Computed values

| Crystal | Symmetry | System | Theory | Remark | Result | experiment |
|---|---|---|---|---|---|---|
| Ba<sub>2</sub>N<sub>2</sub>Zn | I4/mmm | -1% (100) biaxial strain | LDA | - | softest optical mode frequency at q = 0 (negative if unstable) 65.82 cm-1 | - |
| BeBrCl | Pbam | -3% uniaxial strain along [001], other dimensions held | PBE+D3(BJ) | - | ε(0) 3.8 | - |
| GaNbO<sub>6</sub>Sr<sub>2</sub> | Fm-3m | - | PBEsol | doubtful | electron effective mass 1.18 m_0 | - |
| Cu<sub>2</sub>MnSe<sub>4</sub>Sn | Fmm2 | - | PBE | - | lattice constant a 8.206 Å; b-axis lattice constant 8.211 Å; c lattice constant 11.51 Å; ρ 5.279 g/cm3; nearest-neighbor distance averaged over all atoms 2.474 Å | Cu2MnSe4Sn (tetragonal, I-42m): density = 5.43 g/cm³ (X-ray density) |
| Cs3LuBr6 | Fm-3m | - | SevenNet-l3i5 (machine-learned potential) | - | E<sub>form</sub> -1.94 eV/atom | - |
| 4H-ZnS | P63mc | -0.75% biaxial strain in the (0001) plane | PBEsol | - | out-of-plane strain normal to (0001) 0.486 % | - |
| ordered Al<sub>0.75</sub>In<sub>0.25</sub>N | I4/mmm | lattice parameters set to Sc<sub>3</sub>InN<sub>4</sub> values | PBEsol | - | harmonic average of the effective mass of holes over crystal directions 0.481 m_0 | - |
| CuCoS2 | P-6m2 | - | PBE+D3(BJ) | - | volume 15.8 Å³ per atom | - |
| AlGa<sub>2</sub>N<sub>3</sub> | Cm | +1.5% (001) biaxial strain | MACE-MPA-0 (machine-learned potential) | - | strain energy 4.983 meV per atom; mean in-plane stress (negative in compression) 4.636 GPa | - |
| AuCrTe2 | P-3m1 | - | HSE03 | - | largest local magnetic moment (spin contribution) 3.658 Bohr magnetons | - |
| Co<sub>2</sub>GeLaSi | I4mm | - | MACE-MPA-0 (machine-learned potential) | - | Voigt–Reuss–Hill shear modulus 67.01 GPa; E<sub>Hill</sub> 167.0 GPa; elastic tensor component C<sub>11</sub> 194.2 GPa; elastic tensor component C<sub>12</sub> 58.14 GPa; elastic tensor component C<sub>13</sub> 79.15 GPa; elastic tensor component C<sub>33</sub> 164.8 GPa | - |
| CoPtRuSi<sub>6</sub> | Imm2 | -0.75% (100) biaxial strain | PBE | - | D(E) averaged from about 0.2 eV below to about 0.2 eV above E<sub>F</sub> 0.230 states/eV per atom; strain energy 1.482 meV per atom; mean in-plane stress (negative in compression) -2.013 GPa | - |
| NaPSn | P6<sub>3</sub>mc | - | PET-OMAD-S+D3(BJ) (machine-learned potential) | - | E<sub>form</sub> -0.33 eV/atom | - |
| Co<sub>6</sub>Nd<sub>2</sub>Pb<sub>3</sub>Y | P6<sub>3</sub>/mmc | - | PBE | - | E<sub>form</sub> 0.09 eV/atom | - |
| beta-Ge<sub>3</sub>N<sub>4</sub> | - | - | PBE | - | electron effective mass 0.23 m_0 | - |
| ordered AlP<sub>0.25</sub>As<sub>0.75</sub> | Pmm2 | +2% (001) biaxial strain | PBEsol | - | theoretical minimum direct band gap 1.135 eV | - |